Within r²SCAN + spin-orbit coupling, ScIrSi (space group Pnma) (remark: The undoped crystal's own electrons and holes change the coefficient by 10 μV/K or more up to 10²¹ per cm³ at 300 K, up to 10²¹ at 600 K and up to 10²¹ at 900 K, and the second set's often at heavier doping and lower temperature too. Those values, of which some even have their sign reversed, hang on the overlap, and on giving electrons and holes the same relaxation time. HSE06 gives these bands no gap) is found to have an intrinsic electron or hole concentration at 300 K of 1e+21 per cm³, an intrinsic electron or hole concentration at 600 K of 1.1e+21 per cm³ and an intrinsic electron or hole concentration at 900 K of 1.3e+21 per cm³. Within r²SCAN+U and HSE06, MgV3O6 (space group P1) (remark: signs depend on the cell's orientation) is found to have a piezoelectric constant e31 of 0.28 C/m2, a piezoelectric constant e32 of 0.98 C/m2, a piezoelectric constant e33 of 0.66 C/m2, a piezoelectric constant e34 of 0.03 C/m2, a piezoelectric constant e35 of -0.52 C/m2 and a piezoelectric constant e36 of 0.07 C/m2. Within r2SCAN, Ti5Si4 (space group Pnma) (remark: without LO-TO splitting) is found to have a highest-frequency Γ mode without LO–TO splitting of 497 cm⁻¹. Within r2SCAN, CaFe2As2 (space group I4/mmm) is found to have an average on-site IFC (Ca) of 40 N/m, an average on-site IFC (Fe) of 140 N/m and an average on-site IFC (As) of 136 N/m. Within r²SCAN + spin-orbit coupling, BaSrGe (space group Pnma) (remark: The undoped crystal's own electrons and holes change the coefficient by 10 μV/K or more up to 10¹⁸ per cm³ at 300 K, up to 10¹⁹ at 600 K and up to 10²⁰ at 900 K, and the second set's often at heavier doping and lower temperature too. Those values, of which some even have their sign reversed, hang on the gap, and on giving electrons and holes the same relaxation time. r2SCAN usually makes a gap too narrow. HSE06 gives these bands a gap of 0.36 eV) is found to have an intrinsic a-axis conductivity normalised by the relaxation time τ at 300 K of 0.012 ×10¹⁸ per Ω m s, an intrinsic a-axis conductivity normalised by the relaxation time τ at 600 K of 0.21 ×10¹⁸ per Ω m s, an intrinsic a-axis conductivity normalised by the relaxation time τ at 900 K of 0.70 ×10¹⁸ per Ω m s, an undoped electrical conductivity over relaxation time along the b axis at 300 K of 0.068 ×10¹⁸ per Ω m s, an undoped electrical conductivity over relaxation time along the b axis at 600 K of 1.0 ×10¹⁸ per Ω m s and an undoped electrical conductivity over relaxation time along the b axis at 900 K of 3.0 ×10¹⁸ per Ω m s. Holes in IrBiP (space group P21/c) was studied in HSE06 + spin-orbit coupling, where its highest power factor normalised by the relaxation time at 300 K equals 15 ×10¹⁰ W/(m K² s), its highest power factor normalised by the relaxation time at 600 K equals 34 ×10¹⁰ W/(m K² s) and its highest power factor normalised by the relaxation time at 900 K equals 53 ×10¹⁰ W/(m K² s). Within r²SCAN+U, Na2NiO2 (space group Cmc21) (T = 300 K) is found to have a median mean free path (MFP) of heat-conducting phonons of 15 nm, a median velocity of the phonons responsible for heat conduction of 3.8 km/s and a median phonon lifetime (heat-carrying modes) of 3.2 ps. Within r2SCAN, Nb5Ge3 (space group I4/mcm) is found to have a pressure coefficient of the highest-frequency mode of 2.6 cm-1/GPa, a Grüneisen parameter γi of the highest-wavenumber mode of 1.58, a γ_min for phonon modes with ω ≥ 50 cm-1 of 1.2 and a K0 of 193 GPa.